Simulation summary

crystal  system  method  remark  result
dissociation of adsorbed SiH2OC(CH3)(CHC(CH3)(O)) into adsorbed SiHOC(CH3)(CHC(CH3)(O)) and an adsorbed H atom on the (211) surface of Rh  -  r²SCAN+rVV10//rev-vdW-DF2  not checked against measurements; a bond is so stretched that an adsorbate may be little more than its pieces; the slab's lower magnetic state isn't used  energy of reaction with all species adsorbed separately -0.73 eV
gas-phase dissociation PdH(acac)⁺ (rearranged) → PdH⁺ + acac  acac: acetylacetonato  ωB97M-V//ωB97X-D3(BJ)  not checked against measurements  ΔE_diss(0 K) 4.49 eV